First-principles data

| Crystal | Case | Method | Remark | ΔE_uptake of the ligand [eV] |
|---|---|---|---|---|
| α-AlF3(01-12), six-coordinated site | reaction AlH2* + F* + SiH4(g) → AlH3* + SiH3F(g) at a top Al atom (originally bonded to 6 F), cell area 1.92 nm² | RPBE//r2SCAN+rVV10 | not checked against measurements | 0.85 |
| bare Cr2O3(01-12) surface | reaction Cr(CH3COO)2* + CH3COOH(g) → Cr(CH3COO)3* + H* (on O) at a top Cr atom (originally bonded to 5 O), cell area 1.32 nm² | HSE06-D3(BJ)//r2SCAN+rVV10 | not checked against measurements; a state may be metastable; the last uptake includes an O atom's return to its site | -2.40 |
| (01-12) surface of InF3 | reaction In(CF3COO)* + F* + CF3COOH(g) → In(CF3COO)2* + HF(g) at a top In atom (originally bonded to 6 F), cell area 1.17 nm² | HSE06-D3(BJ)//r2SCAN+rVV10 | not checked against measurements; a state may be metastable | 0.09 |
| fluorine-terminated m-ZrO2(-111) with a F surface density of 18.0 nm⁻² | reaction Zr* + F* + H2O(g) → Zr(OH)* + HF(g) at a top Zr atom (originally bonded to 6 F; already out on the surface, 6.4 Å from its lattice site), on a reconstructed surface, cell area 1.33 nm² | ωB97M-V//r2SCAN+rVV10 | not checked against measurements; includes a rearrangement of the surface; the surface has many rebuilt forms, and lower ones may exist; the surface is metastable, as it has a lower form | 0.21 |
| (110) surface of NiF2 | reaction Ni* + F* + HNMe2(g) → Ni(NMe2)* + HF(g) at a top Ni atom (originally bonded to 5 F), cell area 1.20 nm² | rev-vdW-DF2//r2SCAN+rVV10 | not checked against measurements | 0.87 |
| (10-14) surface of MnCl2 | reaction Mn(HCOO)* + Cl* + HCOOH(g) → Mn(HCOO)2* + HCl(g) at a top Mn atom (originally bonded to 5 Cl), cell area 1.58 nm² | RPBE//r2SCAN+rVV10 | not checked against measurements | 0.46 |
| amorphous HfOF2 | reaction HfH* + F* + H2(g) → HfH2* + HF(g) at a top Hf atom (originally bonded to 6 F), 1.39 nm² cell | RPBE//r2SCAN+rVV10 | not checked against measurements; one site of one small amorphous model | 1.78 |
| HfF4(100) + 1 HfF4 unit | reaction Hf(Me2amd)* + F* + H(Me2amd)(g) → Hf(Me2amd)2* + HF(g) (Me2amd = N,N'-dimethylacetamidinate) at the added Hf atom (originally bonded to 6 F), cell area 1.52 nm² | ωB97M-V//r2SCAN+rVV10 | not checked against measurements | -0.12 |
| ZrF4 in amorphous form | reaction Zr(CH3)3* + F* + Al(CH3)3(g) → Zr(CH3)4* + AlF(CH3)2(g) at a top Zr atom (originally bonded to 6 F), cell area 1.39 nm² | HSE06-D3(BJ)//r2SCAN+rVV10 | not checked against measurements; one site of one small amorphous model | 1.49 |
| bare CuO(111) surface | reaction Cu* + Hacnac(g) → Cu(acnac)* + H* (on O) (acnac = 4-iminopent-2-en-2-olate) at a top Cu atom (originally bonded to 3 O), cell area 1.39 nm² | rev-vdW-DF2//r2SCAN+rVV10 | not checked against measurements; its electronic state is in doubt; r2SCAN+rVV10 distorts this crystal's cell | -1.33 |
| bare bixbyite Y2O3(111) | reaction Y* + CH3SH(g) → Y(SCH3)* + H* (on O) at a top Y atom (originally bonded to 5 O), 1.94 nm² cell | rev-vdW-DF2//r2SCAN+rVV10 | not checked against measurements; a state may be metastable | -1.81 |
| (110) surface of CuCl | reaction Cu* + dmpe(g) → Cu(dmpe)* (dmpe = 1,2-bis(dimethylphosphino)ethane) at a top Cu atom (originally bonded to 3 Cl), cell area 1.60 nm² | ωB97M-V//r2SCAN+rVV10 | not checked against measurements; the whole slab distorted, so it may not be the real surface | -2.60 |
| fluorinated rutile SnO2(110), with 9.3 F per nm² | reaction Sn* + CO(g) → Sn(CO)* at a top Sn atom (originally bonded to 5 O and 1 F), 1.29 nm² cell | r2SCAN+rVV10 | not checked against measurements; a state may be metastable; sensitive to the slab's thickness | 1.19 |
| (001) surface of SnF4 | reaction SnI* + F* + HI(g) → SnI2* + HF(g) at a top Sn atom (originally bonded to 6 F), cell area 1.65 nm² | HSE06-D3(BJ)//r2SCAN+rVV10 | not checked against measurements; a state may be metastable | 0.44 |
| GaN(0001) with Cl:Ga(top) = 3:4 | reaction Ga* + Cl* + iPrOH(g) → Ga(OiPr)* + HCl(g) at a top Ga atom (originally bonded to 3 N and 2 Cl), cell area 1.05 nm² | RPBE//r2SCAN+rVV10 | not checked against measurements; the polar slab has an unscreened field | 1.14 |
| (110) surface of ZnF2 | reaction Zn* + NMe3(g) → Zn(NMe3)* at a top Zn atom (originally bonded to 5 F), cell area 1.65 nm² | HSE06-D3(BJ)//r2SCAN+rVV10 | not checked against measurements | -1.53 |
| GaF3(01-12) at its fivefold site | reaction Ga* + F* + H2O(g) → Ga(OH)* + HF(g) at a top Ga atom (originally bonded to 5 F), 2.01 nm² cell | r2SCAN+rVV10 | not checked against measurements | -0.28 |
| fluorinated bixbyite In2O3(111), with 3.4 F per nm² | reaction In(CH3COO)* + F* + CH3COOH(g) → In(CH3COO)2* + HF(g) at a top In atom (originally bonded to 3 O and 3 F), 1.78 nm² cell | r2SCAN+rVV10 | not checked against measurements; a state may be metastable | -0.12 |
| (111) surface of SrF2 | reaction Sr* + F* + SiBr4(g) → SrBr* + SiFBr3(g) at a top Sr atom (originally bonded to 7 F), cell area 1.29 nm² | HSE06-D3(BJ)//r2SCAN+rVV10 | not checked against measurements | -0.90 |
| ScF3(100) surface at its five-coordinated site | reaction Sc(NH2)* + F* + NH3(g) → Sc(NH2)2* + HF(g) at a top Sc atom (originally bonded to 5 F), cell area 1.62 nm² | r2SCAN+rVV10 | not checked against measurements; includes a rearrangement of the surface | 1.25 |
| YF3(010) + 1 YF3 unit | reaction Y(CH3)2* + F* + CH4(g) → Y(CH3)3* + HF(g) at the added Y atom (originally bonded to 6 F), cell area 1.66 nm² | HSE06-D3(BJ)//r2SCAN+rVV10 | not checked against measurements | 3.12 |
| (111) surface of β-PbF2 | reaction Pb* + F* + Ga(NMe2)3(g) → Pb(NMe2)* + GaF(NMe2)2(g) at a top Pb atom (originally bonded to 7 F), cell area 1.35 nm² | rev-vdW-DF2//r2SCAN+rVV10 | not checked against measurements; may include a rearrangement of the surface | 1.03 |
| fluorinated anatase TiO2 (101) slab with 10.3 F atoms per square nanometre | reaction Ti(HCOO)3* + F* + HCOOH(g) → Ti(HCOO)4* + HF(g) at a top Ti atom (originally bonded to 4 O and 2 F), cell area 1.16 nm² | RPBE//r2SCAN+rVV10 | not checked against measurements | 0.46 |
| β-Si3N4(0001) surface terminated with 6.0 F and 6.0 NH per nm² | reaction Si* + F* + SiBr4(g) → SiBr* + SiFBr3(g) at a top Si atom (originally bonded to 3 N and 1 F), cell area 1.50 nm² | ωB97M-V//r2SCAN+rVV10 | not checked against measurements | 0.14 |